Calculated properties

barium lead tin telluride (BaPbSn2Te4) (P2/m, monoclinic)
functional: r2SCAN+rVV10
mean Bader charge (Ba): 1.35 e
mean Bader charge (Pb): 0.73 e
mean Bader charge (Sn): 0.75 e
mean Bader charge (Te): -0.90 e

strontium indium aluminum telluride (SrInAlTe4) (P4/nbm, tetragonal)
functional: r2SCAN+rVV10
mean Bader charge (Sr): 1.52 e
mean Bader charge (In): 0.85 e
mean Bader charge (Al): 1.98 e
mean Bader charge (Te): -1.09 e

TiNb3Ru4 (P4/mmm)
functional: r2SCAN
mean Bader charge (Ti): 1.45 e
mean Bader charge (Nb): 1.13 e
mean Bader charge (Ru): -1.21 e

zirconium iridium silicide (ZrIr6Si4) (P-6m2, hexagonal)
functional: r2SCAN
mean Bader charge (Zr): 1.91 e
mean Bader charge (Ir): -1.21 e
mean Bader charge (Si): 1.33 e

cesium silver technetium chloride (CsAgTcCl6) (P-31c, trigonal)
functional: r2SCAN+rVV10
mean Bader charge (Cs): 0.90 e
mean Bader charge (Ag): 0.64 e
mean Bader charge (Tc): 1.74 e
mean Bader charge (Cl): -0.55 e

intermetallic Ta4NbCr (P4/mmm, tetragonal)
functional: r2SCAN
mean Bader charge (Ta): 0.05 e
mean Bader charge (Nb): 0.06 e
mean Bader charge (Cr): -0.26 e

intermetallic Ni5Rh6Ga (Immm, orthorhombic)
functional: r2SCAN
mean Bader charge (Ni): 0.20 e
mean Bader charge (Rh): -0.27 e
mean Bader charge (Ga): 0.61 e

palladium selenide (Pd3Se2) (C2/c, monoclinic)
functional: r2SCAN
mean Bader charge (Pd): 0.10 e
mean Bader charge (Se): -0.16 e

La2SeF4 (R-3m, rhombohedral)
functional: r2SCAN
mean Bader charge (La): 2.25 e
mean Bader charge (Se): -1.28 e
mean Bader charge (F): -0.81 e

intermetallic TaBe12 (I4/mmm, tetragonal)
functional: r2SCAN
mean Bader charge (Ta): 0.47 e
mean Bader charge (Be): 0.94 e

intermetallic Ca4InGa3 (Pmm2, orthorhombic)
functional: r2SCAN
mean Bader charge (Ca): 1.34 e
mean Bader charge (In): -1.31 e
mean Bader charge (Ga): -1.35 e

intermetallic TaNb2Zn (P4/mmm, tetragonal)
functional: r2SCAN
mean Bader charge (Ta): -0.06 e
mean Bader charge (Nb): 0.37 e
mean Bader charge (Zn): -0.69 e

YAu2ZnGa2 (P-3m1)
functional: r2SCAN
mean Bader charge (Y): 1.76 e
mean Bader charge (Au): -1.23 e
mean Bader charge (Zn): 0.42 e
mean Bader charge (Ga): 0.14 e

Ag6MnBr12 (R-3)
functional: r2SCAN+U+rVV10
mean Bader charge (Ag): 0.62 e
mean Bader charge (Mn): 1.38 e
mean Bader charge (Br): -0.43 e

palladium copper telluride (Pd8Cu2Te) (C2/m, monoclinic)
functional: r2SCAN
mean Bader charge (Pd): -0.12 e
mean Bader charge (Cu): 0.27 e
mean Bader charge (Te): 0.44 e

indium ruthenium oxide (InRu2O6) (P-3m1, trigonal)
functional: r2SCAN
mean Bader charge (In): 2.03 e
mean Bader charge (Ru): 1.90 e
mean Bader charge (O): -0.97 e